First-principles data

optB86b-vdW gives 5L MoS₂ (AbA/BcB/AbA/BcB/AbA) (sites lettered from the bottom, anions in capitals) (remark: not checked against measurements) a valence band maximum relative to the vacuum above of -5.463 eV and a conduction band minimum relative to the vacuum above of -4.483 eV. DFT (LDA) predicts that a 5-layer stack of WS2 in AbA BaB CbC BcB CbC stacking (sites lettered from the bottom, anions in capitals) (remark: not checked against measurements) has a valence band maximum relative to the vacuum above of -5.255 eV and a conduction band minimum relative to the vacuum above of -4.332 eV.